Computed values

formula  space group  system  functional  remark  result
Ir  Fm-3m  A step (close-packed, with a square microfacet) on the (111) surface, unreconstructed, one layer high, from the vicinal (223) surface with terraces 11.0 Å wide  PBEsol  such dipoles came out smaller than the few measured ones  step-edge dipole p_step per unit cell along the step (positive if the work function drops) 0.143 D
clean Ru(0001)  -  methoxo(methyl)bis(methylcyclopentadienyl)hafnium adsorbed on a full inhibitor layer of bis(dimethylamino)dimethylsilane (bound by SiMe2(NMe2)2 → SiC6H17N2* + ½ H2; 1.9 per nm²), less one molecule per cell,, 1.57 nm² supercell, gas pressure 10 Pa  transition-state theory on rev-vdW-DF2//r²SCAN+rVV10  not checked against measurements; with estimated vibrations  base-10 logarithm of the equilibrium fractional coverage of the intact adsorbate at 250 °C, without reactions -5.0
the gas-phase dissociative ionization e⁻ + CrO2F → CrO2⁺ + F + 2 e⁻  -  -  PBE0-D3(BJ)//ωB97X-D3(BJ)  not checked against measurements; the double hybrid and the other functionals disagree  thermodynamic threshold energy at 0 K 14.63 eV
clean Mo(110)  -  tetrakis(dimethylamido)hafnium adsorbed on a full inhibitor layer of butanethiol (bound by BuSH → C4H9S* + ½ H2; 5.9 per nm²), 1.54 nm² supercell, gas pressure 10 Pa  transition-state theory on rev-vdW-DF2//r²SCAN+rVV10  not checked against measurements; with estimated vibrations  base-10 logarithm of the equilibrium fractional coverage of the intact adsorbate at 250 °C, without reactions -10.9
O-deficient, B-doped monoclinic HfO2 (P21/c), 12.5% of cation sites holding B and 3.12% of O sites empty for charge neutrality  -  unstressed, disorder represented by a single Hf28B4O62 quasirandom cell  r²SCAN+rVV10  not checked against measurements  shortest cell edge in the pseudocubic setting 5.105 Å; intermediate pseudocubic lattice constant 5.130 Å; longest edge of the pseudocubic cell 5.262 Å
dried amorphous SiO2 substrate with exposed, strained silicon sites and 1.4 × 10¹⁴ free OH groups per cm²  -  Cl atom (in Cl5Ta; bonded to Ta, and to Si of the surface) of reacted TaCl5 (inserted into a surface Si-O bond), surface coverage 0.69 nm⁻²  HSE06 ΔSCF on r²SCAN+rVV10 geometries  its lab check passed, but had no case like this; one small patch, and a learned potential made the glass; the surface is metastable, as it has a lower form; other products may be lower  Cl 2p3/2 binding energy (referenced to the vacuum level of the adsorbate-free surface, calibrated to one measured line) 206.18 eV
a shorted capacitor of wurtzite Al0.67Sc0.33N (0001) between Pt(111) electrodes  -  8 cation planes thick, ordered alloy with zigzag chains of the rarer cation, fcc Pt strained to fit the film, abrupt single-domain model, with 1/3 N removed for each outermost cation at its top interface, polarized toward the top interface  RPBE on r²SCAN+rVV10 geometries  the same calculation in HSE06 missed its lab check; a band edge may be pinned at the Fermi level  electron barrier height for polarization directed away from the interface 1.44 eV; electron injection barrier at the electrode to which the polarization points 0.19 eV; EF − EV at the interface that the polarisation points away from 1.16 eV; p-type Schottky barrier with polarisation pointing towards the interface 2.40 eV
gaseous Rh(hfac)(C2H4)⁺  -  doublet, cation of: (ethylene)(hexafluoroacetylacetonato)rhodium  ωB97X-D3(BJ)  -  distance from the Rh centre to the nearest ligand O atom 1.933 Å; longest center-to-ligand Rh–O distance 1.970 Å; distance from central Rh to ligand C 2.230 Å; smallest C2H4-Rh-O angle 89 degrees; largest C2H4-Rh-O angle 177 degrees; angle between two Rh–O bonds 94 degrees
free-standing monolayer 1T-ZrS2  -  -  r²SCAN+rVV10  -  calculated bandgap 1.54 eV
Al3Sc  -  B step (close-packed, with a triangular microfacet) on the (111) surface, L12 structure, unreconstructed, one layer high, from the vicinal (332) surface with terraces 13.3 Å wide, second lowest-energy edge termination in PBEsol at midway chemical potentials, whose least coordinated atom is Sc with 7 neighbours, with 0.33 more Sc atoms per period than the crystal and its terraces would have  PBEsol  -  step relaxation energy per period (unrelaxed minus relaxed) 9 meV; number of extra broken bonds per step period relative to the terraces (3.46 Å cutoff) 4; step-edge repeat length 5.76 Å; h_step 2.35 Å
an extra Cu atom in organosilicate glass (SiCOH) with one methyl group to each Si  -  mean over cells' lowest sites  r2SCAN  not checked against measurements; the glass is a bond-switching model; inside a band  E(+2/+1) - E_VBM -0.35 eV
reaction Rh(C2H4)2(Cp)* → Rh(C2H4)2* + (Cp)* on Rh(111)  -  -  RPBE//rev-vdW-DF2  this method puts whole depositions too far uphill  energy of reaction with all species adsorbed separately -1.26 eV
the gas-phase dissociative electron attachment e⁻ + IrMe(CO)4 → Ir(CO)4⁻ + CH3  -  -  B2GP-PLYP-D3(BJ)//ωB97X-D3(BJ)  not checked against measurements  thermodynamic threshold energy at 0 K -0.80 eV
gaseous Al(iPr)  -  name: isopropylaluminium  ωB97M-V//ωB97X-D3(BJ)  -  energy change of the cation on relaxation from the neutral geometry -0.20 eV
loss of one Cl atom from adsorbed SiHCl3 to the surface, forming SiHCl2* and Cl*, on Si-terminated NiSi2(111)  -  -  r²SCAN+rVV10//rev-vdW-DF2  not checked against measurements  energy of reaction with all species adsorbed separately -1.03 eV
Cl atom loss from gaseous CrCl4 to form CrCl3  -  -  B2GP-PLYP-D3(BJ)//ωB97X-D3(BJ)  not checked against measurements  bond dissociation energy at 0 K 2.79 eV
single interstitial Al atom in a-Y2O3  -  in charge state +3, EF = (E_VBM + E_CBM)/2, averaged over the most favourable site per cell  r2SCAN  not checked against measurements; a learned potential made the glass; the glass settled further in some cells  solution energy relative to bulk Al -3.45 eV; solution energy referenced to the isolated Al atom -7.04 eV
N_O defect in amorphous InGaZnO4  -  threefold O site in the pristine host with Ga at 1.83 Å and Zn at 1.93 and 1.96 Å, EF = EC, ½N2 and ½O2 as references  HISS  a learned potential made the glass; not checked against measurements, and a related check on crystals missed; a single hole may be bound too weakly; one site in one model  ΔEf (charge 0) 4.44 eV
the aqueous cleavage of the Si-C bond of Si(CH2SiH3)2(OH)-CH2SiH3 (a cluster model of SiC or SiCO) by HF  -  3 further explicit waters, etchant at 1 mol/L, dissociative path  LC-ωPBE-D3(BJ)/SMD//B3LYP-D4  this method missed its lab check; the change with temperature is unreliable  log10(k_Eyring/s⁻¹) per bond at 80 °C with 1 mol/L etchant -11.0
amorphous InZnO_x (In/Zn = 1/5)  -  O atom (bonded to 4 Zn; 3.63 Å from the defect) at interstitial H (charge -1; as a hydroxyl; nearest metals Zn at 2.4 Å, Zn at 2.5 Å, Zn at 2.5 Å, Zn at 2.6 Å and Zn at 2.7 Å)  HSE06 on r²SCAN geometries  such values missed their lab check; a learned potential made the glass; metals trap two of the electrons, and in HSE06 such forms are almost never as stable as charge +1; includes a lasting rearrangement of the glass  ¹⁷O QCC (C_Q) 1.60 MHz
an isolated pair of neutral Cl and Rb atoms  -  lowest electronic state found, relative to the separate atoms  scalar-relativistic MP2  not checked against measurements  interaction energy ΔE_int at 0.9 Å 193.0 eV; interaction energy ΔE_int at 1 Å 129.9 eV; interaction energy ΔE_int at 1.1 Å 86.83 eV; interaction energy ΔE_int at 1.2 Å 58.19 eV; interaction energy ΔE_int at 1.3 Å 40.03 eV; interaction energy ΔE_int at 1.4 Å 28.68 eV
single interstitial K atom in a-WN  -  relaxed from the largest voids, site-averaged  r2SCAN  not checked against measurements; a learned potential made the glass  solution energy relative to bulk K 1.11 eV
antipolar orthorhombic (Pbca) ZrO2 with Al on 6.25% of the cation sites, Sc on 6.25% of the cation sites and compensating vacancies on 3.12% of the O sites  -  stress-free, one quasi-random Zr28Al2Sc2O62 cell  r²SCAN+rVV10  -  effective coordination number of aluminum 5.5; average bond length of Al 1.934 Å; effective coordination number of zirconium 6.6; average bond length of Zr 2.138 Å; effective coordination number of scandium 6.0; average bond length of Sc 2.142 Å
amorphous In-Ga-Zn oxide (In:Ga:Zn = 1:4:1)  -  Ga atom (neighbours O at 1.86, 1.88, 1.88, 2.10 and 2.12 Å; nearest metal Ga at 2.88 Å; 5.93 Å from the defect) at an O vacancy holding one H (charge 0; as H on metal; the missing O was bonded to 2 Ga; nearest metals Ga at 1.8 Å, Ga at 2.5 Å, Zn at 2.7 Å, Ga at 2.8 Å and Zn at 3.0 Å)  HSE06 on r²SCAN geometries  not checked against measurements; a learned potential made the glass; this method's Ga and In couplings were 30 to 70% too small in two measured radicals; the isotropic part lacks core polarization; this form is never the stable one in HSE06  ⁶⁹Ga Fermi-contact hyperfine constant 63.1 MHz; principal hyperfine parameter Aii(⁶⁹Ga), smallest by absolute value 60.5 MHz; intermediate-magnitude ⁶⁹Ga A-tensor principal component 60.8 MHz; ⁶⁹Ga hyperfine principal value (largest in magnitude) 68.1 MHz